First-principles data

| formula | space group | case | method | remark | result |
|---|---|---|---|---|---|
| reaction SiCl* + H* → HCl* + Si* on Mo/Si-terminated tetragonal MoSi2(110) | - | - | harmonic transition-state theory on optB88-vdW//rev-vdW-DF2 | the same calculation in rev-vdW-DF2 missed its lab check on barriers; only an estimate, as no saddle converged | base-10 logarithm of the per-site forward rate constant in s⁻¹ at 200 °C and unit coverages 0.3; base-10 logarithm of the per-site forward rate constant in s⁻¹ at 300 °C and unit coverages 2.5; base-10 logarithm of the per-site forward rate constant in s⁻¹ at 400 °C and unit coverages 4.1; log10 of the reverse rate coefficient in s⁻¹ per surface site at 300 °C, for unit coverages of the reacting species 9.7 |
| gaseous WHF4⁻ | - | triplet, anion of: tetrafluorohydridotungsten | ωB97X-D3(BJ) | - | vibrational zero-point energy 0.355 eV; ω<sub>min</sub> (harmonic) 127 cm-1; highest harmonic frequency 2047 cm-1 |
| splitting of RhCl(CO)<sub>2</sub>* into RhCl(CO)* and CO* on the (111) face of rhodium with preadsorbed chlorine at 6.0 × 10¹⁴ cm⁻² | - | in-plane cell area 1.01 nm² | RPBE//rev-vdW-DF2 | an adsorbed state may be short-lived | E<sub>TS</sub> − E<sub>IS</sub>, with the adsorbed reactant as initial state 0.54 eV |
| wz-ZnO with a cation-site Mg concentration of 16.7% | - | (0001) layer biaxially strained by -1%, one Zn<sub>40</sub>Mg<sub>8</sub>O<sub>48</sub> quasirandom cell, no configurational averaging | r²SCAN | not checked against measurements | low-frequency dielectric constant for E ⊥ c, clamped cell 7.86; ε<sub>zz</sub> (static, z ∥ c) at constant strain 8.68 |
| alpha-quartz silicon dioxide | P3<sub>2</sub>21, no. 154 | silver at an interstitial site (Ag<sub>i</sub>), charge +2, spin 1/2, about C2 symmetry, nucleus: O with 2 Si at 1.64 to 1.66 Å and 1 Ag at 2.41 Å, 2.41 Å from the atom with the most spin, mean of 2 alike | HSE06 | - | isotropic hyperfine parameter a for ¹⁷O -19.3 MHz; anisotropic part b of the ¹⁷O hyperfine interaction (A∥ = a<sub>iso</sub> + 2b) -9.95 MHz; electric quadrupole interaction constant eQV_zz/h of O-17 -4.76 MHz; η<sub>Q</sub> 0.88; integrated spin magnetization in the atom's Voronoi volume 0.053 electrons; PAW-sphere s spin population of the atom 0.003 electrons |
| one CO molecule on free-standing monolayer h-BN with a ten-atom hole (two fused rings) whose 8 rim atoms each carry one H | - | the relaxed defect's two sides differ, and one is called the upper | transition-state theory on RPBE-D3(0) on r2SCAN+rVV10 geometries | not checked against measurements; rough, by a factor of ten or more; no tunnelling | common logarithm of the passage rate in s⁻¹ through one opening from gas at 1 bar and 25 °C 6.0; common logarithm of the passage rate in s⁻¹ through one opening from gas at 1 bar and 400 °C 6.2 |
| gas-phase reaction TiCl3(Me-amd) → TiCl3 + Me-amd | - | Me-amd: N,N'-dimethylacetamidinato | r2SCAN-D4//PBE0-D3(BJ) | not checked against measurements | bond dissociation enthalpy at 298 K 348.9 kJ/mol |
| coherently strained Nb on Al(110) | - | - | PBEsol | the same calculation in r2SCAN+rVV10 missed its lab check on wetting; the program warned about an electronic state | adsorption energy per atom of the first monolayer, free-atom reference (positive = exothermic) 6.83 eV |